non-crystalline In–Ga–Zn oxide with [In]:[Ga]:[Zn] = 3:1:1, O atom (of those within 4 Å) whose 1s level changes most at an O vacancy holding one H (charge -1; with two electrons trapped on metals)
functional: LAK ΔSCF on r²SCAN geometries
remark: not checked against measurements; a learned potential made the glass; most sites may ionize in a larger cell; some sites aren't minima in HSE06; some sites include a lasting rearrangement of the glass; most sites are probably less stable than at charge +1
site-to-site variation (1σ) in the O 1s core-level shift across 30 sites: 0.51 eV

non-crystalline In–Ga–Zn oxide with [In]:[Ga]:[Zn] = 10:1:1, hydroxyl's O at an O vacancy holding two H (charge +2)
functional: r²SCAN ΔSCF
remark: a learned potential made the glass; some sites include a lasting rearrangement of the glass
site-to-site variation (1σ) in the O 1s core-level shift across 7 sites: 0.25 eV